According to transition-state theory on r²SCAN+rVV10, the reaction Hf(NMe2)4 → C8H23HfN4* + H* (by C-H scission; Hf(NMe2)4 = tetrakis(dimethylamido)hafnium) at a full inhibitor layer of HCOOH (bound by HCOOH → CHO2* + ½ H2; 7.6 per nm²), less one molecule per cell, on bare Ru(0001) slab (supercell area 1.57 nm², p_gas = 10 Pa) (remark: not checked against measurements; assumes that the H is carried off; the inhibitors move aside, over an unknown barrier; with estimated vibrations) has a log10 of the net rate per site in s⁻¹ at 150 °C, for this reaction in the absence of competing ones of 0.1, a log10 of the net rate per site in s⁻¹ at 250 °C, for this reaction in the absence of competing ones of -1.2 and a log10 of the net rate per site in s⁻¹ at 350 °C, for this reaction in the absence of competing ones of -2.1.
At the transition-state theory on rev-vdW-DF2//r²SCAN+rVV10 level, the reaction [C4H9O3P]H* + HfCl4 → [C4H9O3P]HfCl3* + HCl at a full inhibitor layer of butylphosphonic acid (bound by BuPO3H2 + OH* → PC4H10O3* + H2O; 3.3 per nm²), less one molecule per cell, on amorphous HfO₂ surface bearing 6.7 OH groups per nm² (supercell area 1.19 nm², p_gas = 10 Pa) (remark: not checked against measurements; one patch of a glass that a learned potential made; the reference layer relaxed to a lower form; with estimated vibrations) shows a log10 of the net rate per site in s⁻¹ at 150 °C, for this reaction in the absence of competing ones of 2.6, a log10 of the net rate per site in s⁻¹ at 250 °C, for this reaction in the absence of competing ones of 3.9 and a log10 of the net rate per site in s⁻¹ at 350 °C, for this reaction in the absence of competing ones of 3.7.